Calculated properties

Within r2SCAN with HSE06 band edges, the Cl_O defect in Lu₃B₅O₁₂ (space group Pmna) (Wyck. 4h, x/a = 0, y/b = 0.24, z/c = 0.07, allowed chemical potentials that minimize the defect's E_f) is found to have a formation energy in the +1 charge state with the Fermi level at the valence band maximum of -1.12 eV and a formation energy in the -1 charge state with the Fermi level at the valence band maximum of 10.55 eV.

The In_Mg defect in AgMg₂InS₄ (space group I4̄2m) (in the growth environment that most promotes this defect) was studied in r2SCAN with HSE06 band edges (remark: further charges may be stable), where its formation energy (EF = Eg/2) equals -0.01 eV.